Simulation summary

At the PBE level, L12 NbCo3 (Pm-3m) (-2% biaxial strain in the (001) plane) shows a mean density of states in a window of roughly ±0.2 eV centred on E_F of 1.031 states/eV per atom, an avg. Fermi velocity v_F of 2.547 10⁵ m/s, an elastic strain energy of 12.26 meV atom⁻¹ and a mean biaxial stress (tension positive) of -8.121 GPa. At the MACE-MPA-0 (machine-learned potential) level, TaNbW2S4Se4 (P-6m2, hexagonal) (remark: doubtful: it includes the strain energy of another functional's geometry) shows an E_f of -0.77 eV atom⁻¹. According to PBE, Pd2PBr (P-6m2, hexagonal) (remark: doubtful: it includes the strain energy of another functional's geometry) has an E_f of 0.12 eV atom⁻¹. According to PBEsol, Mn2Fe2Co10NiPd (I4/mmm) (-2% biaxial strain in the (001) plane) has a strain perpendicular to the (001) plane of 2.192 %.